First-principles data

| crystal | space group | case | theory | unit-cell edge length a [Å] | length of lattice vector c [Å] | relative variation of the volume per atom [%] |
|---|---|---|---|---|---|---|
| Ba2HfZrO6 | P4/mmm | Ca atom occupying a Ba lattice site, on 1 of 6 sublattice sites | r2SCAN | 4.174 | 8.339 | -0.891 |